DFT results

We ran HSE on an O vacancy with added 2 H near the interface of amorphous SiO2 on amorphous InGaZnO4 (5.6 Å into the amorphous SiO2 from interface 1) (remark: one site in one model; one charge is only metastable; the passivant doesn't stay bonded at the defect; includes a wider rearrangement of the stack; an unsure charge correction; this method missed its lab check) and found that its (+4/+3) charge transition level above the a-InGaZnO4 VBM is 4.51 eV and its (+4/+2) charge transition level above the a-InGaZnO4 VBM is 2.75 eV.